Calculated properties

Compound	System	Method	Remark	Result
reconstructed bare monoclinic HfO$_{2}$(001) with O then replaced by 2 Br at 0.9 per nm²	recoil ejection of Br from the surface, kick along the outward normal to the Br atom, which has 3 Br-Hf bonds to the surface and lies 0.69 Å below the highest atom, 1.06 nm² cell at 0 K	PBEsol on r2SCAN geometries	not checked against measurements	frozen-atom removal energy (to take neutral Br far away with every atom frozen) 5.53 eV
bare p(2×2) buckled-dimer (100) surface of silicon modified by adding 5.1 fluorine atoms per square nanometer	recoil ejection of SiF from the surface, kick along the outward normal to the group SiF as a whole, which has 3 Si-Si bonds to the surface and whose Si lies 1.51 Å below the highest atom, 1.18 nm² cell at 0 K	DFT (r2SCAN)	this method missed its lab check on differences between elements' cohesive energies	frozen-atom removal energy (to take neutral SiF far away with every atom frozen) 6.16 eV